Q: What does PBEsol+DMFT at 600 K with a fixed double counting, paramagnetic give for Li2Co3O6 [C2/m] (double counting: fixed, kelvin: 600)?
A: The computed paramagnetic-phase band gap from dynamical mean-field theory is 0.0 eV, the DMFT mass enhancement is 1.5, the γ per formula unit (DMFT) is 35.0 mJ/(mol K²), the largest dynamically screened local magnetic moment along a single axis in the paramagnetic phase (DMFT) is 0.3 μB and the largest DMFT instantaneous on-site magnetic moment (z component) is 1.24 μB.

Q: What does r²SCAN+U give for Tl<sub>3</sub>Mo<sub>2</sub>Cl<sub>9</sub> [#160]?
A: The ΔE<sub>f</sub> is -1.26 eV per atom.